First-principles data

Calculations on NaPbGaF6 [P312] with r²SCAN yield an electrons per atom (filled shells, Pb 6s) of 1.9, a band centre from the valence band top (filled shells, Pb 6s) of -4.17 eV, an electrons per atom (filled shells, Pb 6p) of 0.6, a band centre from the valence band top (filled shells, Pb 6p) of -3.22 eV, an electrons per atom (filled shells, Ga 4s) of 0.4 and a band centre from the valence band top (filled shells, Ga 4s) of -5.84 eV.